low-density amorphous InGaZnO<sub>4</sub> (4.75 g/cm³), O atom (bonded to 2 In and 1 Zn; 4.00 Å from the defect) at interstitial H (charge -1; as a hydroxyl; nearest metals Zn at 2.5 Å, In at 2.7 Å, In at 2.7 Å, Ga at 2.9 Å and Ga at 3.6 Å)
functional: r2SCAN
remark: not checked against measurements; a learned potential made the glass; it may ionize in a larger cell; metals trap two of the electrons, and in HSE06 such forms are almost never as stable as charge +1; without the cell's charged background, about 0.2 eV higher per unit of positive charge; with the core hole its sign may differ
ΔE<sub>B</sub>(O 1s, initial state) with respect to the pristine-film O average: -0.48 eV
initial-state ΔBE(O 1s) vs. the same atom without the defect: -0.02 eV

the reaction ZnCl2* → ZnCl* + Cl* on Ir(111)
functional: optB88-vdW//rev-vdW-DF2
remark: this method puts whole depositions too far uphill
reaction energy with each species adsorbed separately: -0.10 eV

atomic O adsorbed on 4H-SiC(0001), with one H on each top Si atom, coverage 1.02 per nm², reacted: OH (with H from the surface, on Si)
functional: RPBE-D3//r²SCAN+rVV10
remark: not checked against measurements; other products may be lower
E<sub>ads</sub> for reactive adsorption from the gas phase (negative if exothermic): -6.03 eV

amorphous 3:1:2 indium-gallium-zinc oxide, Zn atom (bonded to 5 O; 3.52 Å from the defect) at interstitial H (charge -1; as H on metal; nearest metals Ga at 1.6 Å, Zn at 2.1 Å, In at 3.1 Å, Zn at 3.2 Å and In at 3.3 Å)
functional: r2SCAN
remark: not checked against measurements; a learned potential made the glass; usually not the lowest form at this charge; includes a lasting rearrangement of the glass; without the cell's charged background, about 0.2 eV higher per unit of positive charge; with the core hole its sign may differ
ΔE<sub>B</sub>(Zn 1s, initial state) with respect to the pristine-film Zn average: -0.21 eV
initial-state ΔBE(Zn 1s) vs. the same atom without the defect: -0.23 eV

amorphous 2:3:1 indium-gallium-zinc oxide, O atom (of a hydroxyl; neighbours Zn at 1.96 Å (which has 4 O), In at 2.20 Å (4 O), In at 2.23 Å (6 O); H at 0.992 Å; 0.99 Å from the defect) at interstitial H (charge -1; as a hydroxyl; nearest metals Zn at 2.5 Å, Ga at 2.6 Å, In at 2.8 Å, In at 2.9 Å and In at 3.0 Å)
functional: HSE06 on r²SCAN geometries
remark: such values missed their lab check; a learned potential made the glass; metals trap two of the electrons, and in HSE06 such forms are almost never as stable as charge +1; includes a lasting rearrangement of the glass
NQCC C_Q for ¹⁷O: -4.80 MHz
EFG tensor asymmetry: 0.10

ZrO<sub>2</sub> + 6.25 at.% Si (cation basis), orthorhombic Pbca, antipolar, epitaxially strained to the (001) plane of the polar phase at -3% biaxial strain, in its own lowest-energy orientation, single Zr<sub>30</sub>Si<sub>2</sub>O<sub>64</sub> SQS
functional: r2SCAN
remark: not checked against measurements
energy difference from the polar Pca2_1 film, E − E<sub>film</sub>(Pca2_1): -12.1 meV per formula unit

reaction Rh(Cp)* → Rh(cyclo[CCHCHCHCH])* + H* on Rh(211)
functional: optB88-vdW//rev-vdW-DF2
remark: the same calculation in rev-vdW-DF2 missed its lab check
barrier height from the adsorbed reactant to the transition state: 1.05 eV

TiN(001)/m-HfO<sub>2</sub>(010)/TiN(001) stack with 3.7 extra O atoms per nm², O atom (bonded to 1 Al at 1.84 Å and 2 Hf at 2.02 to 2.15 Å; bonded to the added Al; 4.1 Å into the monoclinic HfO2(010) from the electrode's outer plane) at Al on Hf's site (3.3 Å into the monoclinic HfO2(010) from the electrode's outer plane) in a stack
functional: r²SCAN ΔSCF
remark: atoms' shifts narrowly missed their lab check; one small model of the interface; the shift's zero is unsure by a few tenths of an eV
O 1s binding energy shift referenced to the average in defect-free monoclinic HfO<sub>2</sub>(010) at 3–5.5 Å from the metal: -0.36 eV

α-quartz SiO2 (P3221), Al on Si's site, charge 0, spin 1/2, about C1 symmetry, nucleus: Si with 4 O at 1.60 to 1.62 Å, 3.56 Å from the atom with the most spin
functional: PBEsol on HSE06 geometries
remark: HSE06, which gave the structure, may spread the hole too far; the isotropic part lacks core polarization
Si-29 contact hyperfine constant: 2.83 MHz
A<sub>dip</sub>(²⁹Si) (A∥ = A<sub>iso</sub> + 2A_dip): -0.33 MHz

BO adsorbed on Al-terminated γ-TiAl(110)
functional: rev-vdW-DF2
shortest adsorbate-to-substrate B–Al bond distance: 2.20 Å
shortest adsorbate-to-substrate B–Ti bond distance: 2.20 Å
shortest adsorbate-to-substrate O–Al bond distance: 1.90 Å
B–O bond distance in the adsorbate: 1.32 Å

MoF<sub>6</sub> over fluorinated rutile TiO<sub>2</sub>(110) bearing F at 5.2 nm⁻² in terminal and 5.2 nm⁻² in bridging sites, undissociated, 0.87 molecules/nm²
functional: r²SCAN+rVV10
remark: the surface is metastable, as it has a lower form
deformation energy of the surface: 0.00 eV
adsorbate deformation energy: 0.00 eV
interaction energy (E<sub>int</sub>) of the distorted fragments, adsorbate and surface: -0.34 eV
adsorption energy contribution from nonlocal vdW correlation: -0.25 eV

Mo3Al (Pm-3n), randomly placed Al vacancies, 3.1 per 100 lattice sites, or 12% of the Al sites
functional: PBEsol
r.m.s. atomic displacement √⟨u²⟩ relative to the lattice sites: 0.04 Å
largest principal strain against the perfect crystal at equal volume (in any cell, uncertain by up to 2 points): 0.1 %

polar orthorhombic (Pca21) Hf<sub>0.5</sub>Zr<sub>0.5</sub>O<sub>2</sub> with La on 12.5% of the cation sites and Ta on 12.5% of the cation sites, stress-free, single Hf<sub>12</sub>Zr<sub>12</sub>La<sub>4</sub>Ta<sub>4</sub>O<sub>64</sub> special quasirandom structure, collective polarization reversal through the nonpolar tetragonal intermediate
functional: LDA
remark: the same calculation in r2SCAN+rVV10 missed its lab check; the polar phase is strongly distorted; real films switch at far lower fields
intrinsic coercive field from max. dE/dP along the path, forward switching: 6.5 MV/cm
intrinsic coercive field from max. dE/dP along the path, backward switching: 7.9 MV/cm

GaN, gallium vacancy adjacent to a fluorine interstitial, charge -1, spin 1/2, about C1 symmetry, nucleus: F with 1 N at 1.44 Å, part of the defect, 2.51 Å from the atom with the most spin
functional: HSE06
remark: in a test radical the isotropic part was over 25% off the all-electron value
smallest-magnitude principal value of the ¹⁹F hyperfine tensor: 39.6 MHz
intermediate-magnitude principal value of the ¹⁹F hyperfine tensor: 48.9 MHz
principal value of A(¹⁹F) with the largest magnitude: 153 MHz
core-polarisation correction to a<sub>iso</sub>(¹⁹F): -25.1 MHz

ZnO, chlorine interstitial
functional: HSE06
shortest Cl–O separation, defect charge +1: 1.65 Å
shortest Cl–Zn separation, defect charge -1: 2.18 Å

the gas-phase dissociative electron attachment e⁻ + SiMeF3 → SiMeF2⁻ + F
functional: ωB97M-V//ωB97X-D3(BJ)
remark: not checked against measurements
thermochemical threshold E<sub>th</sub>(0 K): 5.36 eV